DFT results

WC run on SiO2 (space group P6222) finished: total-energy difference E − E_P1 = -36.23 meV atom⁻¹
LDA run on Al1 Sb1 (space group Cm), starting from the monoclinic Cm structure (remark: doubtful) finished: total-energy difference E − E_P1 = -4.72 meV atom⁻¹